First-principles data

Sc3MnC4 (Immm) by PBEsol => E_f -0.5 eV/atom
PbPuTe2 (R-3m, no. 166) by r2SCAN+rVV10 => E_f -0.9 eV/atom
Cs3FeI3Br2F (P1, no. 1) by r2SCAN+U => E_f -1.6 eV/atom
Cu3In2Sb4 (P3, no. 143) by r2SCAN+rVV10 => E_f 0.0 eV/atom
TiRuO4 (P-421m) by r2SCAN+U => E_f -2.3 eV/atom
Hf2SiO6 (P-1, no. 2) by r2SCAN => E_f -3.5 eV/atom
MgNiZrO4 (P2, no. 3) by r2SCAN+U => E_f -2.8 eV/atom
ScZr4Ti3Fe16 (P3m1, no. 156) by r2SCAN => E_f -0.2 eV/atom
BaPbSn (P2/m, no. 10) by r2SCAN+rVV10 => E_f -0.7 eV/atom
LaPd6Si3 (Pnma, no. 62) by r2SCAN => E_f -0.8 eV/atom
GeSb2Se5 (P2_1/c, no. 14) by r2SCAN+rVV10 => E_f -0.3 eV/atom
Li8Mn3Si4O15 (Cmc2_1, no. 36) by r2SCAN+U => E_f -2.6 eV/atom